1. reaction Ru(cymene)(tmm)* → Ru(tmm)* + cymene* on Ru(0001) precovered with 5.0 H per nm², 1.59 nm² cell, cymene: p-cymene, tmm: trimethylenemethane: harmonic transition-state theory on RPBE//rev-vdW-DF2 (remark: the search may have missed a lower arrangement of the layer; any barrier to entering the layer is left out; the saddle is mainly another motion than the bond's breaking; may be too fast, as any rise to the separated fragments isn't counted) log10 of the reaction probability per collision from the gas (300 °C, if the layer doesn't block it) -22.8
2. conversion of one adsorbed N₂H₄ to 2 adsorbed NH₂ species on the molybdenum (110) surface precovered by N(CH₃)₂ at an areal density of 2.7 per nm², 1.12 nm² cell: harmonic transition-state theory on optB88-vdW//rev-vdW-DF2 (remark: the same calculation in rev-vdW-DF2 missed its lab check on clean surfaces' barriers; any barrier to entering the layer is left out) log10 of the reaction probability per collision from the gas (300 °C, if the layer doesn't block it) 0.0
3. decomposition of surface-bound CH₃CH(CH₃)OH to surface-bound CH₃CH(CH₃)O and H on Ir(111) with 2.9 coadsorbed PF₃ per nm², 1.03 nm² cell: harmonic transition-state theory on r²SCAN+rVV10//rev-vdW-DF2 (remark: the same calculation in rev-vdW-DF2 missed its lab check on clean surfaces' barriers; any barrier to entering the layer is left out; may be too fast, as any rise to the separated fragments isn't counted) log10 of the reaction probability per collision from the gas (300 °C, if the layer doesn't block it) -0.5
4. scission of Mo(PF₃)₆* into Mo(PF₃)₅* and PF₃* on Si-terminated MoSi₂ (112) in its tetragonal form, precovered with 3.6 I atoms per nm², 1.65 nm² cell: harmonic transition-state theory on RPBE//rev-vdW-DF2 (remark: the surface itself rearranges; only an estimate, as no saddle converged; may be too fast, as any rise to the separated fragments isn't counted) log10 of the reaction probability per collision from the gas (300 °C, if the layer doesn't block it) -56.9
5. conversion of one adsorbed N₂H₄ to 2 adsorbed NH₂ species on the rhodium (111) surface precovered by PF₃ at an areal density of 3.0 per nm², 1.01 nm² cell: harmonic transition-state theory on r²SCAN+rVV10//rev-vdW-DF2 (remark: the same calculation in rev-vdW-DF2 missed its lab check on clean surfaces' barriers; any barrier to entering the layer is left out; the slab's lower magnetic state isn't used) log10 of the reaction probability per collision from the gas (300 °C, if the layer doesn't block it) 0.0
6. reaction Al(N(CH3)2)3* → Al(N(CH3)2)2* + N(CH3)2* on Al-terminated RuAl(100) precovered with 1.9 dmbd per nm², 1.61 nm² cell, dmbd: 2,3-dimethylbutadiene: harmonic transition-state theory on RPBE//rev-vdW-DF2 (remark: the layer rearranges into a higher form than its reference, and a lower one may exist; may be too fast, as any rise to the separated fragments isn't counted) log10 of the reaction probability per collision from the gas (300 °C, if the layer doesn't block it) -41.0
7. the reaction Co(CH2CHCH2)(CO)3* → Co(CH2CHCH2)(CO)2* + CO* on Si-terminated CoSi2(111) precovered with 6.1 Co per nm², 1.49 nm² cell: harmonic transition-state theory on optB88-vdW//rev-vdW-DF2 (remark: the same calculation in rev-vdW-DF2 missed its lab check on clean surfaces' barriers; the barrier may be far too high, as the path may not begin at the reactant's lowest pose; may be too fast, as any rise to the separated fragments isn't counted) log10 of the reaction probability per collision from the gas (300 °C) 0.0
8. RuCl₂(CO)₃(ad) → RuCl(CO)₃(ad) + Cl(ad) on RuSi(110) (CsCl prototype, Ru/Si-terminated) with N(CH₃)₂ precoverage 3.1 nm⁻², 0.97 nm² cell: harmonic transition-state theory on r²SCAN+rVV10//rev-vdW-DF2 (remark: the same calculation in rev-vdW-DF2 missed its lab check on clean surfaces' barriers; the barrier may be too high, as the path starts above the reactants' lowest state; the surface itself rearranges; may be too fast, as any rise to the separated fragments isn't counted) log10 of the reaction probability per collision from the gas (300 °C, if the layer doesn't block it) 0.0